{"formula": "Ni₅Fe₄", "sg": "I4/mmm, no. 139", "xc": "DFT (r2SCAN)", "crystal density [g/cm^3]": 8.53, "E_hull (compound itself excluded from the hull) [meV per atom]": 30, "cohesive energy (E_coh) [eV per atom]": 4.74, "DOS at the Fermi level [per eV per atom]": 0.98}
{"formula": "PdFe₃", "sg": "Fm-3m, no. 225", "case": "interstitial O", "xc": "DFT (r2SCAN)", "remark": "with a doubt in its output", "interstitial oxygen binding energy [eV]": 0.91}
{"formula": "La32PN31", "sg": "Pm-3m", "xc": "r2SCAN, harmonic", "lowest zone-center optical phonon frequency from r2SCAN (imaginary modes shown as negative) [1/cm]": -197, "highest q = 0 phonon frequency from the analytic part of the r2SCAN dynamical matrix [1/cm]": 472, "minimum r2SCAN phonon frequency at cell-doubling zone-boundary points (negative if imaginary) [1/cm]": -144, "max. imag. phonon freq. (r2SCAN, listed as negative, 0 if none) [1/cm]": -197, "max. phonon freq. (r2SCAN) [1/cm]": 502}
{"formula": "Sc₄C₃", "sg": "I-43d, no. 220", "case": "interstitial Ag", "xc": "DFT (r2SCAN)", "remark": "with the framework broken", "interstitial silver binding energy [eV]": -5.64}
{"formula": "Hf₃Sr₄O₁₀", "sg": "I4/mmm, no. 139", "xc": "DFT (r2SCAN)", "formation energy per atom [eV per atom]": -3.6}
{"formula": "In₅PdPr", "sg": "P4/mmm, no. 123", "xc": "DFT (r2SCAN)", "shear elastic modulus [GPa]": 29, "Young's modulus [GPa]": 75}
{"formula": "Al₂Cu₃Ti", "sg": "P6₃/mmc, no. 194", "xc": "DFT (r2SCAN)", "Fermi velocity (RMS average) [10⁵ m/s]": 3.52, "ωp (E ∥ a) [eV]": 3.71, "plasma energy along the b direction [eV]": 3.71, "plasma frequency ωp along c [eV]": 3.06}
{"formula": "Bi₁₅Ba₈SbO₄₈", "sg": "P312, no. 149", "xc": "DFT (r2SCAN)", "crystal density [g/cm^3]": 6.79, "E_hull (compound itself excluded from the hull) [meV per atom]": 1, "cohesive energy (E_coh) [eV per atom]": 4.13}
{"formula": "CuSi₂₃O₄₈", "sg": "P1, no. 1", "xc": "r2SCAN0", "remark": "the magnetic order is undecided", "net spin moment [μ_B/atom]": 0.0}
{"formula": "ZrCoCu", "sg": "Imma", "case": "(112) surface", "xc": "DFT (r2SCAN)", "surface energy [J m⁻²]": 2.1}
{"formula": "Ag₃Ge₅P₆", "sg": "I-43m, no. 217", "xc": "hybrid DFT (HSE06)", "calculated direct band gap [eV]": 0.97, "lab value": "band gap = 0.76 eV (single crystal, p-type)"}
{"formula": "Hf₅Sc₅Si₆", "sg": "Amm2, no. 38", "xc": "r2SCAN+rVV10", "shear elastic modulus [GPa]": 78, "Young's modulus [GPa]": 190}
{"formula": "Mo7SeBr16Cl8", "sg": "Cm", "xc": "r2SCAN+U+rVV10", "formation energy per atom [eV per atom]": -0.9}
{"formula": "Pt5HgP", "sg": "P4/mmm", "xc": "RPBE", "remark": "+2.14 eV on another face", "carbon adsorption energy calculated with the RPBE functional [eV]": 1.61}
{"formula": "CoMgSi₂(010) surface", "sg": "Cmcm, no. 63", "xc": "RPBE", "remark": "on (010), with the saddle 0.33 eV below the gas", "activation barrier Ea for dissociating gaseous H₂O on the surface, calculated with the RPBE functional [eV]": 0.00}
{"formula": "Chevrel-phase Mo₆YSe₈(10-11) surface", "case": "slab: large", "xc": "RPBE", "ΔE_OH* (RPBE) [eV]": -0.801}